DFT results

Calculations on orthorhombic Sc3Ni3Al (Cmcm) with r2SCAN yield a plasma frequency of 3.33 eV, a root mean square (RMS) electron velocity on the Fermi surface of 3.51 ×10⁵ m/s, a product of electrical resistivity ρ and carrier mean free path λ of 16.8 ×10⁻¹⁶ Ω m², a ħω_p,min of 2.15 eV, an ω_p,max of 4.87 eV and a resistivity × MFP along the best axis of 8.34 ×10⁻¹⁶ Ω m². With r2SCAN, we obtain for tetragonal Ti2FeAu (P4/mmm) a plasma frequency of 4.53 eV, a root mean square (RMS) electron velocity on the Fermi surface of 4.19 ×10⁵ m/s, a product of electrical resistivity ρ and carrier mean free path λ of 10.6 ×10⁻¹⁶ Ω m², a ħω_p,min of 2.64 eV, an ω_p,max of 5.23 eV and a resistivity × MFP along the best axis of 8.14 ×10⁻¹⁶ Ω m². Calculations on MgHf2Ir2 (P4/mbm) with r2SCAN yield a plasma frequency of 4.33 eV, a root mean square (RMS) electron velocity on the Fermi surface of 5.04 ×10⁵ m/s, a product of electrical resistivity ρ and carrier mean free path λ of 14.0 ×10⁻¹⁶ Ω m², a ħω_p,min of 3.37 eV, an ω_p,max of 4.74 eV and a resistivity × MFP along the best axis of 12.0 ×10⁻¹⁶ Ω m². Calculations on tetragonal Mg2Zr2CuAgAu2 (P-4m2) with r2SCAN yield a plasma frequency of 3.99 eV, a root mean square (RMS) electron velocity on the Fermi surface of 5.16 ×10⁵ m/s, a product of electrical resistivity ρ and carrier mean free path λ of 16.8 ×10⁻¹⁶ Ω m², a ħω_p,min of 3.87 eV, an ω_p,max of 4.04 eV and a resistivity × MFP along the best axis of 16.5 ×10⁻¹⁶ Ω m².